First-principles data

When C on O's site next to Sc on Hf's site in HfZrO4 [Pc] (an ordered alloy, in its lowest form at each charge) is calculated with r²SCAN (remark: the spin is unsure; its two charges lie on unlike sites or axes; not checked against measurements), the transition level above valence band (+1/-1) is 2.42 eV, the pressure coefficient of the transition level's height above the valence band (+1/-1) is 11 meV/GPa and the pressure coefficient of the transition level's depth below the conduction band (+1/-1) is 2 meV/GPa. We ran LDA on the 8-formula-unit perovskite BaZrO₃ cell containing 1 In in place of Zr and 1 H on interstitial sites (stress-free Pm cell, most stable ordering found, pseudocubic frame with a ≤ b ≤ c, single-domain state at 0 K, strain held fixed) (remark: not checked against measurements) and found that its permittivity between fields of ±1 MV/cm (along b) is 46.6, its polarization induced by 1 MV/cm (along b, in the stiffer sense) is 4.03 μC/cm², its energy density stored at 1 MV/cm (along b, in the stiffer sense) is 2.00 J/cm³, its polarization induced by 1 MV/cm (along b, in the softer sense) is 4.04 μC/cm² and its energy density stored at 1 MV/cm (along b, in the softer sense) is 2.02 J/cm³. We ran r2SCAN with half a core hole on a random O atom in a-InGaZnO₄ cooled at a rate of 3 × 10¹² K/s (no defects) (remark: such values missed their lab check; a learned potential made the glass) and found that its centroid of the O K-edge absorption (over 528 to 548 eV, with 1 eV broadening, calibrated to ZnO's measured peak, mean over the 5 sites where it's bonded to 2 In, 1 Ga and 1 Zn) is 538.66 eV, its centroid of the O K-edge absorption (over 528 to 548 eV, with 1 eV broadening, calibrated to ZnO's measured peak, mean over the 3 sites where it's bonded to 2 In and 2 Zn) is 538.52 eV, its centroid of the O K-edge absorption (over 528 to 548 eV, with 1 eV broadening, calibrated to ZnO's measured peak, mean over the 3 sites where it's bonded to 3 In and 1 Zn) is 538.33 eV, its centroid of the O K-edge absorption (over 528 to 548 eV, with 1 eV broadening, calibrated to ZnO's measured peak, mean over the 7 sites where it's bonded to 1 In and 2 Ga) is 539.02 eV and its centroid of the O K-edge absorption (over 528 to 548 eV, with 1 eV broadening, calibrated to ZnO's measured peak, mean over the 8 sites where it's bonded to 1 In, 1 Ga and 1 Zn) is 538.86 eV. We ran r²SCAN on antimony at the Σ3 (111)[11̄0] symmetric tilt grain boundary in fcc copper (solute swapped for a Cu atom 2.1 Å from the plane of the boundary, one per 0.66 nm² of boundary area) (remark: this method missed its lab check) and found that its segregation energy from a substitutional site in bulk Cu (negative if bound) is 0.02 eV. When SiMe3(NMe2) adsorbed on fluorinated anatase TiO2(001), with 4.7 terminal F per nm² (not dissociated, surface concentration 0.78E14 cm-2) is calculated with RPBE-D3//r2SCAN+rVV10 (remark: not checked against measurements; the real surface's reconstruction is left out), the adsorption energy (negative if bound) is -1.10 eV. When the ML HfSe₂/ML In₂S₃ vdW heterostructure (In₂S₃ in the polar α-In₂Se₃ phase) (commensurate 1×1 on 1×1 cell with the polar layer strained, on reversal of that layer's dipole to point toward HfSe₂ instead of away) is calculated with optB86b-vdW (remark: not checked against measurements; rough, as the gap is nearly or fully closed), the change in the electrostatic potential step (vacuum above minus below) is 2.858 V. When substitutional Si on the C site near the SiO₂/4H-SiC(112̄0) interface (0.5 Å past interface 1 into 4H-SiC, position bonded to 4 silicon atoms) is calculated with HSE (remark: one site in one model; involves a charge that breaks a bond of the interface's own; this method missed its lab check), the isotropic Si-29 hyperfine coupling of the atom with the most spin (charge state +1) is -292.6 MHz. When a Zn atom (bonded to 4 O at 1.90 to 2.05 Å) in amorphous oxide of In and Zn in the atomic ratio 2:1 (defect-free quenched configuration #5) is calculated with r²SCAN (remark: such values missed their lab check; a learned potential made the glass), the quadrupole coupling C_Q of ⁶⁷Zn is -12.8 MHz and the field-gradient asymmetry η is 0.50. When the band of the C-H stretch of CH3 bonded to N (the lower in wavenumber of 2 such; one mode per cell) at the reacting site after the step SiMe3(NMe2) → SiMe3* + NMe2* on (2×1)-O on Mo(110), 0.5 ML, threefold hollow adsorption (slab model with a cell area of 1.1 nm²) is calculated with GGA-PBEsol (remark: not checked against measurements; the product may have lower forms), the infrared intensity (per cell, field normal to the surface) is 3.0 km/mol. When the reaction CuI* + Al* → AlI* + Cu* on Al/Cu-terminated θ-CuAl2(101) is calculated with optB88-vdW//rev-vdW-DF2 (remark: this method puts whole depositions too far uphill), the reaction energy (each species adsorbed separately) is 0.05 eV. We ran r2SCAN+rVV10 on an Al atom (bonded to 2 C, and to F of the surface) of intact adsorbed AlEt3 on fluorinated monoclinic HfO2(-111), with 18.3 F per nm² (coverage 0.76 per nm²) (remark: the surface is metastable, as it has a lower form; partly dissociated, with a bond stretched by over 18%; a bond of the surface opens) and found that its shortest bond length Al-C is 1.94 Å, its longest bond length Al-C is 1.95 Å, its bond length Al-F (to the surface) is 1.83 Å and its height above the adsorbate-free surface's top heavy atom is 1.5 Å. We ran GGA-PBEsol on migration of hydrogen in the plane of the coincidence interface between Ir(111) and the N-terminated (111) face of TiN (commensurate 16:13 interface supercell, rotated 13.9°, TiN strained 0.8%/0.8%) (remark: the same calculation in r2SCAN missed its lab check; an idealized interface) and found that its energy of the substitutional H above the most stable state of H there is 0.72 eV and its energy of the interstitial H above the most stable state of H there is 0.00 eV. When Mn migration by the vacancy mechanism in Ti3SiC2 [P63/mmc] (on Si's site, paired with a vacancy of Si) is calculated with PBEsol on r2SCAN geometries (remark: the same calculation in r2SCAN missed its lab check; diffusion in real samples may be far faster), the activation energy of diffusion with equilibrium vacancies (against bulk Si) is 3.35 eV. When HCOOH(ad) → CHOH(ad) + O(ad) on EtCp/Ir(111) (EtCp precoverage 1.2 × 10¹⁴ cm⁻²) (periodic surface cell of 1.61 square nanometres) is calculated with r2SCAN+rVV10//rev-vdW-DF2 (remark: the same calculation in rev-vdW-DF2 missed its lab check on clean surfaces' barriers; the clean surface's cell may differ in width), the energy of the transition state less that on the clean surface, both relative to the gas is -0.07 eV. When a surface Al atom (bonded to 3 O, and to C of the adsorbate; 0.5 Å above the adsorbate-free surface's top heavy atom) beside intact adsorbed C2H2 on bare alpha-Al₂O₃ (0001) (adsorption density 0.73 nm⁻²) is calculated with HSE06 ΔSCF on r2SCAN+rVV10 geometries (remark: its calibration, in a metal, may not carry over), the core-level Al 2p3/2 binding energy (from the vacuum level of the adsorbate-free surface, calibrated to one measured line) is 78.07 eV. When the gas-phase ligand exchange MoO2(acac)2 + SiH2Cl2 → MoO2(acac)Cl + SiH2ClOC(CH3)(CHC(CH3)(O)) (acac: acetylacetonate) is calculated with ωB97X-D3(BJ), the Mo-Cl distance (new bond in the first product) is 2.30 Å, the Mo-Cl Mayer bond order (new bond in the first product) is 0.99, the Hirshfeld charge on the Mo in the first product is 0.92 e, the Si-O distance (new bond in the second product) is 1.72 Å, the Si-O Mayer bond order (new bond in the second product) is 1.38 and the Hirshfeld charge on the Si in the second product is 0.35 e. We ran HSE on Gd on the Hf site in HfSiO₄ [I4₁/amd] (remark: a lower state may be missing; the host's gap may be too narrow; not checked against measurements; 4f levels left out) and found that its transition level above valence band (+1/-1) is 0.35 eV and its transition level below conduction band (+1/-1) is 6.90 eV. When BCl adsorbed on the Rh (100) facet is calculated with rev-vdW-DF2, the net Bader charge on the adsorbate is 0.01 e, the work function change on adsorption (one adsorbate per 1.16 nm²) is 0.16 eV and the highest harmonic wavenumber of the adsorbate is 757 cm-1. We ran BEEF-vdW on rev-vdW-DF2 geometries on an ordered monolayer of the phosphonic acid C6H7O3P (R-PO(OH)2 → RPO3H* + ½ H2, R = phenyl) on clean ZrN(100) (remark: not checked against measurements; a small difference, which magnifies errors) and found that its reaction energy per added molecule (on going from 3.18 to 3.82 per nm², negative if favourable) is -3.5 eV and its reaction energy per added molecule (on going from 3.82 to 4.77 per nm², negative if favourable) is -2.5 eV. We ran rev-vdW-DF2//r2SCAN+rVV10 on fluorinated MgO(111) (13.1 nm⁻² bridging F) after adsorption of 6.6 nm⁻² HF (in-plane supercell area: 0.92 nm2) (remark: a rebuilt layer, which a real surface needn't reach) and found that its shift of the vacuum level from the unmodified surface (against the potential deep in the slab) is -0.35 eV. When the etch step (*N)2(*NH)SiF + HF(g) + NH3(g) → (*N)2SiF2···*NH2 + NH3(g) (HF adding across the Si-N back bond (to *NH), with NH3 as the proton's relay) on amorphous Si₃N₄ surface with 4.3 F/nm² and 4.3 NH/nm² (Si centre, starting bond lengths Si–F 1.59 Å, Si–N 1.69, 1.80 and 1.84 Å, surface area per cell 1.16 nm²) is calculated with rev-vdW-DF2//r2SCAN+rVV10 (remark: not checked against measurements; its edge-sharing tetrahedra may be unusually reactive; one patch of a glass that a learned potential made; one site of one small amorphous model; other bonds change too; the surface is metastable, as it has a lower form), the reaction energy (from the separated reactants to the separated products) is -2.67 eV, the reaction energy (from the separated reactants to the adsorbed products, before desorption) is -3.36 eV and the desorption energy of the gaseous product is 0.68 eV. When the densely packed B-step with triangular microfacets on the Ti termination of the (111) surface of TiN [Fm3̄m] (unreconstructed, one layer high, from the vicinal (553) surface with terraces 11.2 Å wide, lowest-energy edge termination in PBEsol at midway chemical potentials, whose least coordinated atom is Ti with 3 neighbours, with 0.67 more N atoms per period than the crystal and its terraces would have, mean over the Ti atoms with 3 neighbours within 2.53 Å) is calculated with GGA-PBEsol, the outward displacement from the bulk site (normal to the vicinal surface) is -0.12 Å, the mean change in its bond lengths from the bulk is -4.6 % and the centre of its occupied d states (relative to the Fermi level) is -2.57 eV. We ran r2SCAN with HSE06 band edges on Pd on Al's site in Al7BN8 [Cm] (an ordered alloy, on the 4b site with 4 N neighbours at a mean 1.90 Å) (remark: less sure for a partly filled d or f shell; a charge may not be stable; the host's gap may be too narrow) and found that its transition level above valence band (+3/+2) is 0.99 eV, its transition level below conduction band (+3/+2) is 4.10 eV, its transition level above valence band (+2/+1) is 1.21 eV, its transition level below conduction band (+2/+1) is 3.88 eV, its transition level above valence band (+1/0) is 1.43 eV and its transition level below conduction band (+1/0) is 3.66 eV. We ran DD-r2SCAN on As on the Se site in sphalerite ZnSe (net spin moment: 0 μB for charge +1, 1 μB for charge 0) and found that its transition level above valence band (+1/0) is 0.24 eV and its transition level below conduction band (+1/0) is 2.57 eV.